DFT results

| Crystal | System | Functional | Remark | ΔE_ads for the molecularly adsorbed state (negative = stable) [eV] |
|---|---|---|---|---|
| methylated amorphous SiO2 (a model of SiOCH), with 2.8 Si-CH3 and 1.4 OH per nm² | tricarbonyl(trimethylenemethane)ruthenium adsorbed on a full inhibitor layer of HCOOH (bound by HCOOH + OH* → CHO2* + H2O; 1.4 per nm²), 1.45 nm² cell | optB88-vdW//r2SCAN+rVV10 | not checked against measurements; one patch of a glass that a learned potential made; the slab may have a lower form | -0.66 |
| amorphous Si3N4 with 4.3 NH2 and 4.3 NH per nm² | (cyclopentadienyl)trimethoxohafnium adsorbed on a full inhibitor layer of acetylacetone (enol) (bound by Hacac + NH2* → C5H7O2* + NH3; 3.4 per nm²), 1.16 nm² cell | rev-vdW-DF2//r2SCAN+rVV10 | not checked against measurements; one patch of a glass that a learned potential made; the slab has a lower form | -0.78 |